Cu3Ge in P-6m2 (+1.5% biaxial strain in the (0001) plane, other dimensions held) was studied in PET-OMat-S (machine-learned potential), where its strain energy E_s equals 4.441 meV/atom and its average in-plane stress (σ_xx + σ_yy)/2 (tensile > 0) equals 3.467 GPa.

Ge3PtSe3Te in #123 (-1% uniaxial strain along [110]) was studied in PET-OMAD-S (machine-learned potential), where its strain energy E_s equals 0.285 meV/atom and its uniaxial stress (tension positive) equals -0.445 GPa.

A sheet of Ti3SnSe8 (-2% biaxial strain in its plane) was studied in CHGNet 0.3.0 (machine-learned potential), where its strain energy E_s equals 1.974 meV/atom and its avg. in-plane σ_2D (tension > 0) equals -0.439 N/m.

Within GGA-PBEsol, Li2IrReO6 in R3 (-1% biaxial strain in the (0001) plane) is found to have a strain energy E_s of 1.423 meV/atom and an average in-plane stress (σ_xx + σ_yy)/2 (tensile > 0) of -2.025 GPa.

lithium ditungstate (Li2W2O7) in #2 (-1% biaxial strain in the (001) plane) was studied in optB88-vdW, where its strain energy E_s equals 0.880 meV/atom and its average in-plane stress (σ_xx + σ_yy)/2 (tensile > 0) equals -1.076 GPa.

CoFe4 in #69 (+2% uniaxial strain along [010]) was studied in MEAM (force field), where its strain energy E_s equals 3.134 meV/atom and its uniaxial stress (tension positive) equals 4.349 GPa.

Within GGA-PBE, Al5AuW2 in #123 (+1.5% biaxial strain in the (001) plane, other dimensions held) is found to have a strain energy E_s of 8.324 meV/atom and an average in-plane stress (σ_xx + σ_yy)/2 (tensile > 0) of 5.526 GPa.

Within PET-OMAD-S (machine-learned potential), half-Heusler lithium zinc phosphide (+2% biaxial strain in the (001) plane, other dimensions held) is found to have a strain energy E_s of 5.912 meV/atom and an average in-plane stress (σ_xx + σ_yy)/2 (tensile > 0) of 3.023 GPa.

S10Sn3Ti2 in #12 (+2.25% uniaxial strain along [010]) was studied in rev-vdW-DF2, where its strain energy E_s equals 3.933 meV/atom and its uniaxial stress (tension positive) equals 2.517 GPa.

Within GGA-PBE, LiGaAsCl in I212121 (+2% biaxial strain in the (010) plane, other dimensions held) is found to have a strain energy E_s of 2.584 meV/atom and an average in-plane stress (σ_xx + σ_yy)/2 (tensile > 0) of 1.033 GPa.

Co2NiRuSi8 in #47 (+1.5% biaxial strain in the (001) plane, other dimensions held) was studied in GGA-PBEsol (remark: doubtful), where its strain energy E_s equals 7.202 meV/atom.

C2SiTi in #156 (-2.4% uniaxial strain along [1-100], other dimensions held) was studied in r²SCAN (remark: doubtful: it includes the strain energy of another functional's geometry), where its strain energy E_s equals 4.469 meV/atom.